Q: What does harmonic transition-state theory on rev-vdW-DF2 give for the reaction Rh(EtCp)(chd)* → Rh(chd)* + (EtCp)* on Rh(211) precovered with 7.3 CO per nm² (1.78 nm² cell, chd: 1,3-cyclohexadiene) (remark: this method missed its lab check on clean surfaces' barriers; the barrier may be far too high, as the path may not begin at the reactant's lowest pose; a lower path may have been missed; may be too fast, as any rise to the separated fragments isn't counted)?
A: The log₁₀ of the forward rate constant kf (s⁻¹) at 200 °C is -5.6, the log₁₀ of the forward rate constant kf (s⁻¹) at 300 °C is -2.6, the log₁₀ of the forward rate constant kf (s⁻¹) at 400 °C is -0.5 and the log10 of the reactive sticking probability at 300 °C, assuming no blocking by the layer is 0.0.

Q: What does harmonic transition-state theory on RPBE//rev-vdW-DF2 give for the reaction SiFI3* → SiFI2* + I* on Mo/Si-terminated tetragonal MoSi2(110) (remark: it probably has a faster way to split)?
A: The log₁₀ of the forward rate constant kf (s⁻¹) at 200 °C is 9.6, the log₁₀ of the forward rate constant kf (s⁻¹) at 300 °C is 10.1, the log₁₀ of the forward rate constant kf (s⁻¹) at 400 °C is 10.5, the base-10 logarithm of the per-site reverse rate constant in s⁻¹ at 300 °C and unit coverages is 3.3 and the log10 of the reactive uptake coefficient per gas-surface collision at T = 300 °C is 0.0.

Q: What does harmonic transition-state theory on rev-vdW-DF2 give for the reaction MoO2(acac)2* → MoO(acac)2* + O* on Mo(110) precovered with 5.7 CH3 per nm² (1.75 nm² cell, acac: acetylacetonate) (remark: this method missed its lab check on clean surfaces' barriers; no saddle, and the path may rise further; may be too fast, as any rise to the separated fragments isn't counted)?
A: The log₁₀ of the forward rate constant kf (s⁻¹) at 200 °C is 9.6, the log₁₀ of the forward rate constant kf (s⁻¹) at 300 °C is 10.1, the log₁₀ of the forward rate constant kf (s⁻¹) at 400 °C is 10.4 and the log10 of the reactive sticking probability at 300 °C, assuming no blocking by the layer is 0.0.

Q: What does harmonic transition-state theory on r²SCAN+rVV10//rev-vdW-DF2 give for the surface step RuF₅* + Al* → RuF₄* + AlF* on an Ru(0001) slab carrying 13.8 preadsorbed Al atoms per nm² (lateral cell area: 1.02 nm²) (remark: the same calculation in rev-vdW-DF2 missed its lab check on clean surfaces' barriers; an adsorbed state may be short-lived; it may split as it lands; the surface itself rearranges; the barrier may be too high, as the path starts above the reactants' lowest state; may be too fast, as any rise to the separated fragments isn't counted; further bonds break past the saddle)?
A: The log10 of the forward rate constant in s⁻¹ at 200 °C, per site at unit coverages is -8.9, the log10 of the forward rate constant in s⁻¹ at 300 °C, per site at unit coverages is -5.0 and the log10 of the forward rate constant in s⁻¹ at 400 °C, per site at unit coverages is -2.2.

Task: estimate the harmonic transition-state theory on optB88-vdW//rev-vdW-DF2 result for the reaction Ir(EtCp)(CO)2* → Ir(cyclo[C(CHCH3)CHCHCHCH])(CO)2* + H* on Ir(111) (remark: the same calculation in rev-vdW-DF2 missed its lab check on barriers; an adsorbate's ring lies on the surface, and has nearly left its metal).
Answer: log₁₀ of the forward rate constant kf (s⁻¹) at 200 °C 8.5, log₁₀ of the forward rate constant kf (s⁻¹) at 300 °C 9.3, log₁₀ of the forward rate constant kf (s⁻¹) at 400 °C 9.9 and base-10 logarithm of the per-site reverse rate constant in s⁻¹ at 300 °C and unit coverages 4.2

Task: estimate the harmonic transition-state theory on optB88-vdW//rev-vdW-DF2 result for the reaction AlH(CH3)2* → AlH(CH3)* + CH3* on Al/Rh-terminated RhAl(110) precovered with 3.0 PF3 per nm² (1.01 nm² cell) (remark: the same calculation in rev-vdW-DF2 missed its lab check on clean surfaces' barriers; the layer rearranges into a higher form than its reference, and a lower one may exist).
Answer: log₁₀ of the forward rate constant kf (s⁻¹) at 200 °C 9.3, log₁₀ of the forward rate constant kf (s⁻¹) at 300 °C 9.9, log₁₀ of the forward rate constant kf (s⁻¹) at 400 °C 10.3 and log10 of the reactive sticking probability at 300 °C, assuming no blocking by the layer 0.0

Task: estimate the harmonic transition-state theory on RPBE//rev-vdW-DF2 result for CCHCH₂CHC* + O* → CCHCHCHC* + OH* on Pt(111).
Answer: log10 of the forward rate constant in s⁻¹ at 200 °C, per site at unit coverages 0.0, log10 of the forward rate constant in s⁻¹ at 300 °C, per site at unit coverages 2.4, log10 of the forward rate constant in s⁻¹ at 400 °C, per site at unit coverages 4.0 and base-10 logarithm of the per-site reverse rate constant in s⁻¹ at 300 °C and unit coverages 0.0

Q: What does harmonic transition-state theory on RPBE//rev-vdW-DF2 give for splitting of adsorbed cyclo[CH(SiCl)CHCHCHCH] into adsorbed Cp and adsorbed SiCl on the Si/Ti-terminated (0001) facet of Ti₅Si₃ (remark: the program warned about an electronic state; only an estimate, as no saddle converged)?
A: The log₁₀ of the forward rate constant kf (s⁻¹) at 200 °C is 13.0, the log₁₀ of the forward rate constant kf (s⁻¹) at 300 °C is 13.1, the log₁₀ of the forward rate constant kf (s⁻¹) at 400 °C is 13.1 and the base-10 logarithm of the per-site reverse rate constant in s⁻¹ at 300 °C and unit coverages is 3.8.